We ran r2SCAN+D3(BJ) on a 2D sheet of rhombohedral GaInSeTe (No. 160) (1 ML) (remark: doubtful) and found that its m$_e$* is 0.17 m0.
When trigonal CrLiPBr (No. 156) is calculated with r²SCAN, the m$_e$* is 0.92 m0.
We ran revPBE on SnGeSc₂Te₅ (Cm, #8) and found that its m$_e$* is 1.16 m0.
We ran rSCAN on Ca12SiGe3O4 (Pmm2) and found that its m$_e$* is 0.09 m0.
When LaLuAl2O6 (R3) is calculated with PBE+D3(BJ) (remark: doubtful), the m$_e$* is 5.98 m0.
We ran PBE+D3(BJ) on a 2D sheet of rhombohedral WSSe (No. 160) (1 ML) (remark: doubtful) and found that its m$_e$* is 0.62 m0.
We ran PBE+D3(BJ) on monoclinic Bi$_3$SbSe$_3$Te$_3$ (No. 8) (remark: doubtful: the gap is so narrow that the bands may be inverted) and found that its m$_e$* is 0.13 m0.
When B-Ta$_2$O$_5$ is calculated with r²SCAN, the m$_e$* is 2.89 m0.